Calculated properties

We ran HSE06 ΔSCF on r²SCAN+rVV10 geometries on a surface Hf atom (bonded to 6 O, and to O of the adsorbate; 1.0 Å below the adsorbate-free surface's top heavy atom) beside reacted acetylacetone (enol) (split into C5H7O2 (on Hf) and H (on O)) on surface-hydroxylated m-HfO2(001) (7.6 OH_br/nm²) (surface coverage 0.95 nm⁻²) (remark: its lab check passed, but had no case like this; its calibration, in a metal, may not carry over; other products may be lower; less sure for a transition metal in a compound) and found that its Hf 4f7/2 core ionization energy (relative to the vacuum level of the surface with no adsorbate, calibrated using one experimental peak) is 21.76 eV.
When a Hf atom (in F2Hf; bonded to 2 F, and to 3 O of the surface) of reacted HfF4 (split into F2Hf (on O) and 2 × F (on Si)) on dehydrated a-SiO2 (strained, exposed Si sites, 1.4 free OH nm⁻²) (surface coverage 0.69 nm⁻²) is calculated with HSE06 ΔSCF on r²SCAN+rVV10 geometries (remark: its lab check passed, but had no case like this; one small patch, and a learned potential made the glass; the surface is metastable, as it has a lower form; its calibration, in a metal, may not carry over; other products may be lower; less sure for a transition metal in a compound), the Hf 4f7/2 core ionization energy (relative to the vacuum level of the surface with no adsorbate, calibrated using one experimental peak) is 23.18 eV.